First-principles data

Formula; Space group; System; Theory; Remark; Result; experimental value
SiO2; P6322; lead substitutional on silicon (PbSi), 1 in every 12 substituted; DD-RSH-CAM; -; "calculated largest energy gap near the Fermi level 8.220 eV; calculated HOMO-LUMO gap 8.220 eV"; undoped SiO2 (phase not stated): band gap = 9.0 eV (300 K)
HfTaC2; P4/nmm; (100) surface, 9.6 Å film; r2SCAN+SOC; -; calculated bandgap energy 0.00 eV; -
ordered Ga0.4Al0.6N; Imm2; germanium substitutional on gallium (GeGa), 1 in every 10 substituted; r²SCAN; -; "unit-cell parameter a 3.127 angstrom; unit-cell parameter b 15.64 angstrom; length of lattice vector c 4.416 angstrom; average distance from the dopant site to its 4 nearest neighbors 1.887 angstrom; volume change per atom 0.036 %"; -
CdZn5Te6; P-4m2; gallium substitutional on zinc (GaZn) (site 3 of 3), 1 in every 10 substituted; HSE06; doubtful: it includes the strain energy of another functional's geometry; ΔE_sub 1.44 eV; -
Li2ZnSiSeSTe2; P1; -; PBEsol; -; "mean electronic dielectric constant ε∞ 6.708; static refractive index n(0) averaged over directions 2.590"; -
Ni2In3; P-3m1; Lu substituting for In (11-fold site), 1 in 18; PBEsol; -; "unit-cell parameter a 4.358 angstrom; length of lattice vector c 5.318 angstrom; average distance from the dopant site to its 11 nearest neighbors 2.913 angstrom; volume change per atom 0.981 %"; -
Ti3V3C5N; P4/mmm; -; HSE06; -; largest on-site spin moment 1.236 μB; -
Rh3In(100) surface; Pmmn; 4.5 Å thick; HSE06; doubtful: it includes the strain energy of another functional's geometry; specific surface energy 1.39 J m-2; -